First-principles data

Calculations on Li2AgTaSeS3 in P1 with DFT (PBEsol) (remark: doubtful: the gap is so narrow that the bands may be inverted) yield a harmonic average of the effective mass of holes over crystal directions of 1.894 m0.
Calculations on InAlPt in P4/nmm (uniaxial [100] strain of +0.75%) with DFT (r2SCAN) yield a DOS within ~0.2 eV of EF of 0.369 states/eV per atom, an elastic strain energy of 0.419 meV per atom and a σ_uniaxial (tensile > 0) of 0.822 GPa.
Calculations on Lu4AsTe3 in Cmmm (at 1.5 GPa) with hybrid DFT (HSE06) yield a calculated band-gap energy of 0.0 eV.
With revTPSS, we obtain for TiLa2N2S2 in I4/mmm (remark: doubtful) a conduction-band effective mass of 0.20 m0.
Calculations on Al9NiRu2Ti4 in P4mm with PET-OMat-S (machine-learned potential) (remark: without LO-TO splitting) yield a top zone-centre optical mode of 385 cm-1.
Calculations on Au2Pb5 in R-3m with DFT (PBEsol) yield a compression modulus of 57 GPa.
With r2SCAN+SOC, we obtain for InFeRh4Al2 in P4/mmm (remark: not the ground state) a calculated band-gap energy of 0.0 eV.
Calculations on Mo3WSe8 in P-6m2 with DFT (r2SCAN) yield a calculated smallest valence-to-conduction band gap at the same k-point of 1.468 eV.
With evGW0@r2SCAN, we obtain for TiZnF6 in Fm-3m (at 8 GPa) a calculated band-gap energy of 10.2 eV.
With SevenNet-l3i5 (machine-learned potential), we obtain for MgAl2GeO6 in R3 a polycrystalline shear modulus in the Voigt-Reuss-Hill approximation of 114.7 GPa, a polycrystalline Young's modulus (Hill) of 288.0 GPa, an elastic constant C11 of 370.7 GPa, an elastic constant C12 of 137.4 GPa, an elastic constant C13 of 96.74 GPa and an elastic constant C33 of 364.9 GPa.
With PET-OMat-S (machine-learned potential), we obtain for VMo2Te4 in P-1 a cell volume per atom of 23 A^3/atom.
Calculations on Au3LaO4 in Pm-3n with TM yield a calculated band-gap energy of 0.0 eV.
Calculations on MnAs2O6 in P-31m with MS2 yield a largest on-site spin moment of 4.566 Bohr magnetons.
With SCAN+rVV10, we obtain for BiIn2As in P-4m2 a cell volume per atom of 32 A^3/atom.
Calculations on Si4C3Ge in Pm (+1.2% shear strain between [100] and [010]) with DFT-LDA yield a calculated band-gap energy of 0.0 eV.
With PBEsol+SOC, we obtain for MoHfSr2O6 in Fm-3m (same cell size and shape as Ba2HfMoO6) (remark: doubtful: the cells may be in different spin or electronic states, so their differences needn't come from the stated change) a magnetic moment per atom of 0.2 μ_B/atom.
With mTASK, we obtain for ZnBa3As2O in P4/mmm (at 2 GPa) a harmonic average of the effective mass of holes over crystal directions of 0.400 m0 and a median optical excitation energy of 6.035 eV.
Calculations on Ge4OF6 in R3 with rev-vdW-DF2 yield a cell volume per atom of 20 A^3/atom.
With DD-PBE0, we obtain for Cd2PbSTe2 in Imm2 ((001) in-plane biaxial strain of +0.5%) a calculated smallest valence-to-conduction band gap at the same k-point of 1.844 eV.
In experiments on unstrained Mg2Ge (Fm-3m), the refractive index is 3.9 (at 550 nm, approximate value). With mTASK, we obtain for cubic Mg2Ge (uniaxial [001] strain of -1%) a lowest photon energy hν with α ≥ 10 μm⁻¹ of 3.194 eV, a reflectance at 589 nm of 28.86 %, a refractive index n (λ = 589 nm) of 3.321, an imaginary part of the refractive index at 589 nm of 0.000, a refractive index n (λ = 193 nm) of 0.999 and an imaginary part of the refractive index at 193 nm of 2.602.
Calculations on SrMnBi2 in I-4m2 (at 1.5 GPa) with PBEsol+DMFT yield a maximum long-time d-shell magnetic moment in the paramagnetic phase of 4.629 Bohr magnetons and a largest instantaneous d-shell magnetic moment of 4.673 Bohr magnetons.
Calculations on Ga2In2As3Sb in P3m1 with DFT (r2SCAN) yield a cell volume per atom of 27 A^3/atom.
With DFT (r2SCAN), we obtain for In2Hf5N3 in R-3m an E_form of -1.3 eV per atom.
Calculations on Ni3GeTe2 in P63/mmc with PBEsol+DMFT yield a maximum long-time d-shell magnetic moment in the paramagnetic phase of 0.084 Bohr magnetons, a largest instantaneous d-shell magnetic moment of 0.991 Bohr magnetons and a QP mass enhancement of 1.255.
Calculations on Mn2ScBa3O9 in P-3m1 with DFT (r2SCAN) yield a magnetic moment per atom of 0.0 μ_B/atom.
Experimentally, Se (P3221) has a shear modulus of 9 GPa, a Young's modulus of 23.4 GPa (trigonal, isotropic value calculated from elastic data), a C11 of 18.7 GPa (hexagonal, single crystal, 300 K), a C12 of 7.1 GPa (hexagonal, single crystal, 300 K), a C13 of 26.2 GPa (hexagonal, single crystal, 300 K) and a C33 of 76.1 GPa (trigonal, single crystal, 298 K). With MACE-MPA-0+D3(BJ) (machine-learned potential), we obtain for trigonal Se a polycrystalline shear modulus in the Voigt-Reuss-Hill approximation of 7.22 GPa, a polycrystalline Young's modulus (Hill) of 19.41 GPa, an elastic constant C11 of 25.30 GPa, an elastic constant C12 of 12.84 GPa, an elastic constant C13 of 18.75 GPa and an elastic constant C33 of 48.70 GPa.
With DFT (PBEsol), we obtain for NiPt3Mo in C2/c a DOS within ~0.2 eV of EF of 0.964 states/eV per atom.
Calculations on GaAlZnCu4Mn in P4/mmm with MACE-MPA-0 (machine-learned potential) yield a compression modulus of 112 GPa.
Calculations on MnCrMo2 in Fm-3m with WC yield a DOS within ~0.2 eV of EF of 1.029 states/eV per atom and an average Fermi velocity of 3.161 10⁵ m/s.
With PET-OMat-S (machine-learned potential), we obtain for SnPdPtMn in F-43m (at 4 GPa) a cell volume per atom of 16 A^3/atom.
With PBEsol+SOC, we obtain for TiCoNi2Ge2 in P4mm a magnetic moment per atom of 0.3 μ_B/atom.
Calculations on C10H14O4Pt in P-1 ((001) in-plane biaxial strain of -1%) with r2SCAN+rVV10 (remark: doubtful) yield a harmonic average of the effective mass of holes over crystal directions of 2.004 m0.